[N12-SX] rhombohedral SnS₂ [R-3m], biaxially strained by +1.6% in the (0001) plane: calculated band gap = 2.2 eV [expt.: unstrained SnS2 (hexagonal, P-3m1): band gap = 2.3 eV]
[hybrid DFT (HSE06)] orthorhombic GeSi₃ [Cmcm]: calculated band gap = 1.1 eV
[PBEsol+DMFT] tetragonal BaCo₂GeP [I4mm]: calculated band gap = 0.0 eV
[HSE12] tetragonal Ti₃Te₂ [I4/mmm]: calculated band gap = 0.0 eV
[HSE12s] cubic V₃Ru [Pm-3n]: calculated band gap = 0.0 eV
[hybrid DFT (HSE06)] spinel Sc₂CdSe₄: calculated band gap = 1.4 eV
[hybrid DFT (HSE06)] ZnSiSb2 [I-42d], +1% biaxial strain in the (100) plane: calculated band gap = 1.1 eV
[DFT (PBEsol)] tetragonal YRu₂Ga₂C [P4/mmm]: calculated band gap = 0.0 eV
[r2SCAN+D3(BJ)] orthorhombic Be₂TeSe [Cmmm]: calculated band gap = 2.7 eV
[hybrid DFT (HSE06)] Ge3Si2 [Imm2]: calculated band gap = 0.9 eV [expt.: Si0.4Ge0.6 (alloy, amorphous): optical gap = 1.41 eV (film, hydrogenated alloy)]
[hybrid DFT (HSE06)] CGeSi8 [R3m]: calculated band gap = 0.0 eV
[hybrid DFT (HSE06)] tetragonal Ti₄Cu [I4/m]: calculated band gap = 0.0 eV